{"formula": "Fe4Al3Si", "sg": "P4/mmm, No. 123", "case": "Ge replacing Al (14-fold site), 1-in-12 replacement", "xc": "TM", "remark": "doubtful: it includes the strain energy of another functional's geometry", "substitution energy [eV]": 0.07}